When a (010)-oriented surface of aluminum niobium oxide AlNbO₄ in #18 (7.4 Å thick film) is calculated with GGA-PBEsol, the surface energy is 1.35 J/m².
When the (0001) surface of MnNi3 in P63/mmc (8.1 Å film) is calculated with GGA-PBEsol, the surface energy is 2.36 J/m².
When ZrHfCN(112̄0) in #156 (4.8 Å thick film) is calculated with PET-OMat-S (machine-learned potential), the surface energy is 2.46 J/m².
When intermetallic Mg₂Ir₂Al(010) in #71 (11.1 Å thick film) is calculated with GGA-PBEsol, the surface energy is 2.25 J/m².
When a (100)-oriented surface of scandium indium chromium fluoride ScInCrF₆ in #5 (11.6 Å thick film) is calculated with r²SCAN, the surface energy is 0.35 J/m².
We ran GGA-PBEsol on the (10-11) surface of Ta5Nb2Co6 in R-3m (12.6 Å film) and found that its surface energy is 3.24 J/m².
When intermetallic Ca₄Pd₂Au(101̄1) in #166 (12.7 Å thick film) is calculated with vdW-DF3-opt1 (remark: doubtful: it includes the strain energy of another functional's geometry), the surface energy is 0.86 J/m².
We ran r²SCAN+D3(BJ) on intermetallic CaIn₂Bi₂(0001) in #194 (9.2 Å thick film) and found that its surface energy is 0.74 J/m².
When a (101̄0)-oriented surface of calcium palladium indium germanide Ca₃Pd₂In₃Ge in #189 (13.1 Å thick film) is calculated with SevenNet-0 (machine-learned potential), the surface energy is 0.62 J/m².
We ran r²SCAN on intermetallic SrAgCu(112̄0) in #187 (8.9 Å thick film) and found that its surface energy is 0.84 J/m².
We ran SCAN on B3 AlAs(110) (12.1 Å thick film) (remark: doubtful: it includes the strain energy of another functional's geometry) and found that its surface energy is 0.88 J/m².
We ran HSE on beta-OsP₄(001) (11.7 Å thick film) (remark: doubtful: it includes the strain energy of another functional's geometry) and found that its surface energy is 1.83 J/m².
When a (100)-oriented surface of silver cadmium aluminum sulfide AgCd₂AlS₄ in #121 (11.5 Å thick film) is calculated with DFT-LDA (remark: doubtful: it includes the strain energy of another functional's geometry), the surface energy is 0.79 J/m².
When a (010)-oriented surface of scandium platinum aluminum silicide Sc₂Pt₄AlSi in #38 (3.5 Å thick film) is calculated with HSE (remark: doubtful: it includes the strain energy of another functional's geometry), the surface energy is 1.75 J/m².
We ran r²SCAN on Zn₂Ba₂PAsO(010) in #8 (6.1 Å thick film) and found that its surface energy is 0.84 J/m².
We ran EAM (force field) on the (101) surface of PtPd2Al in I4/mcm (6.7 Å film) (remark: doubtful) and found that its surface energy is 1.58 J/m².